DFT results

- Mo2C [Pbcn], dissolved Sc, rich limits set by the pure elements or spontaneous vacancies, ignoring other compounds: optB86b-vdW on r2SCAN geometries (remark: the same calculation in r2SCAN missed its lab check) equilibrium activation energy of diffusion by Mo vacancies, from its most stable site (Mo-rich) 5.36 eV, equilibrium activation energy of diffusion by Mo vacancies, from its most stable site (C-rich) 5.08 eV
- molybdenum phosphide [P-6m2], Os in solid solution, chemical potentials bounded by the elemental phases or spontaneous vacancy formation, competing compounds not considered: optB86b-vdW on r2SCAN geometries (remark: the same calculation in r2SCAN missed its lab check; this route is in doubt) equilibrium activation energy of diffusion by Mo vacancies, from its most stable site (Mo-rich) 5.99 eV, equilibrium activation energy of diffusion by P vacancies, from its most stable site (Mo-rich) 5.09 eV, equilibrium activation energy of diffusion by Mo vacancies, from its most stable site (P-rich) 4.62 eV, equilibrium activation energy of diffusion by P vacancies, from its most stable site (P-rich) 9.21 eV